Simulation summary

## rhombohedral C2CuInO6 (R-3, #148), +2.25% equibiaxial strain in (0001), other strain components zero
PBE results
energy relative to the unstrained cell: 6.430 meV/atom
mean in-plane stress, positive in tension: 4.597 GPa